1. orthorhombic HgCd3SeS3 [Ima2]: MACE-MPA-0 (machine-learned potential) bulk modulus 47 GPa
2. monoclinic CoCs2SeSF [Cm], +1% uniaxial deformation along [11-20]: r²SCAN (remark: doubtful) conduction-band effective mass 0.92 m0